Simulation summary

Q: What does r2SCAN meta-GGA give for Ti2ZnIn2 in Cmmm, orthorhombic?
A: The maximum sphere-projected spin moment is 0.77 μB.

Q: What does r2SCAN meta-GGA give for CePtIn4 in Cmcm, orthorhombic?
A: The maximum sphere-projected spin moment is 1.06 μB.

Q: What does r2SCAN meta-GGA give for BaPd2F6 in I4/mmm, tetragonal?
A: The maximum sphere-projected spin moment is 1.17 μB.

Task: estimate the r2SCAN meta-GGA result for Sc3Al2 in P42/mnm, tetragonal.
Answer: maximum sphere-projected spin moment 0.24 μB and energy of the most stable non-altermagnetic spin configuration with respect to the most stable altermagnetic one -0.9 meV per magnetic atom

Task: estimate the r2SCAN meta-GGA result for Ca4CrN4 in P-1.
Answer: maximum sphere-projected spin moment 1.41 μB

Task: estimate the r²SCAN+U result for CrVO3 in R-3, rhombohedral.
Answer: maximum sphere-projected spin moment 2.41 μB

Q: What does r2SCAN meta-GGA give for CrMnPt6 in P-6m2?
A: The maximum sphere-projected spin moment is 4.10 μB.

Q: What does r²SCAN+U give for BaYb2NiO5 in Immm, orthorhombic?
A: The maximum sphere-projected spin moment is 1.59 μB.